Simulation summary

Q: What does r2SCAN meta-GGA give for Sc2TaFe [P4mm]?
A: The Vzz(Ta) is 17.8 ×10²¹ V/m², the EFG asymmetry (Ta) is 0.00, the absolute value of the nuclear quadrupole coupling constant of tantalum is 1361 MHz, the highest NQR transition frequency for Ta is 292 MHz, the Vzz(Fe) is -0.79 ×10²¹ V/m² and the EFG asymmetry (Fe) is 0.00.

Q: What does r2SCAN meta-GGA give for BaMg2Ag4Zn [R-3m]?
A: The Vzz(Ba) is -7.15 ×10²¹ V/m², the EFG asymmetry (Ba) is 0.00, the absolute value of the nuclear quadrupole coupling constant of barium is 40.8 MHz, the highest NQR transition frequency for Ba is 20.4 MHz, the Vzz(Mg) is 1.18 ×10²¹ V/m² and the EFG asymmetry (Mg) is 0.00.

Q: What does r²SCAN+rVV10 give for Cs2Ni3S4 [P6_3/mmc]?
A: The Vzz(Cs) is 1.69 ×10²¹ V/m², the EFG asymmetry (Cs) is 0.00, the absolute value of the nuclear quadrupole coupling constant of cesium is 0.140 MHz, the highest NQR transition frequency for Cs is 0.030 MHz, the Vzz(Ni) is -11.6 ×10²¹ V/m² and the EFG asymmetry (Ni) is 0.45.

Task: estimate the r2SCAN meta-GGA result for Pt5SiAs [P4/mmm].
Answer: Vzz(Si) 0.29 ×10²¹ V/m², EFG asymmetry (Si) 0.00, Vzz(As) 6.35 ×10²¹ V/m², EFG asymmetry (As) 0.00, absolute value of the nuclear quadrupole coupling constant of arsenic 47.7 MHz and highest NQR transition frequency for As 23.9 MHz

Q: What does r2SCAN meta-GGA give for FrBiF6 [R-3]?
A: The Vzz(F) is 17.4 ×10²¹ V/m² and the EFG asymmetry (F) is 0.05.

Q: What does r2SCAN meta-GGA give for SrMnAs2 [P4/nmm]?
A: The Vzz(Sr) is -2.08 ×10²¹ V/m², the EFG asymmetry (Sr) is 0.00, the absolute value of the nuclear quadrupole coupling constant of strontium is 15.3 MHz, the highest NQR transition frequency for Sr is 2.55 MHz, the Vzz(Mn) is 1.71 ×10²¹ V/m² and the EFG asymmetry (Mn) is 0.00.

Q: What does r2SCAN meta-GGA give for Cu2PdSnSe4 [I-42m]?
A: The Vzz(Se) is 21.0 ×10²¹ V/m² and the EFG asymmetry (Se) is 0.33.

Q: What does r²SCAN+rVV10 give for Cs3TlCe2Se6 [C2/m]?
A: The Vzz(Tl) is 5.25 ×10²¹ V/m² and the EFG asymmetry (Tl) is 0.63.

Task: estimate the r²SCAN+rVV10 result for LiIn(IO3)4 [P-1].
Answer: Vzz(Li) 0.076 ×10²¹ V/m², EFG asymmetry (Li) 0.26, absolute value of the nuclear quadrupole coupling constant of lithium 0.073 MHz, highest NQR transition frequency for Li 0.037 MHz, Vzz(In) -5.26 ×10²¹ V/m² and EFG asymmetry (In) 0.87

Q: What does r²SCAN+U+rVV10 give for NaAgMnBr4 [Imma]?
A: The Vzz(Mn) is 0.137 ×10²¹ V/m², the EFG asymmetry (Mn) is 0.12, the absolute value of the nuclear quadrupole coupling constant of manganese is 1.10 MHz and the highest NQR transition frequency for Mn is 0.328 MHz.

Task: estimate the r²SCAN+rVV10 result for Cs2Y2Bi2S [I4/mmm].
Answer: Vzz(Bi) -10.9 ×10²¹ V/m², EFG asymmetry (Bi) 0.00, absolute value of the nuclear quadrupole coupling constant of bismuth 112 MHz, highest NQR transition frequency for Bi 18.6 MHz, Vzz(S) 0.28 ×10²¹ V/m² and EFG asymmetry (S) 0.00

Task: estimate the r2SCAN meta-GGA result for LaYF6 [P4_2/m].
Answer: Vzz(La) -18.5 ×10²¹ V/m², EFG asymmetry (La) 0.80, absolute value of the nuclear quadrupole coupling constant of lanthanum 92.2 MHz, highest NQR transition frequency for La 18.4 MHz, Vzz(Y) 5.79 ×10²¹ V/m² and EFG asymmetry (Y) 0.00